1. CsRbTe (P4/nmm): PBE cell volume per atom 52.2 Å^3/atom
2. Cu<sub>2</sub>MgO<sub>4</sub> (I4<sub>1</sub>/a): r²SCAN cell volume per atom 9.6 Å^3/atom
3. BaH(BH4) (Pmmn): r²SCAN cell volume per atom 11.1 Å^3/atom
4. SrB2O3F2 (P21): PBE cell volume per atom 10.3 Å^3/atom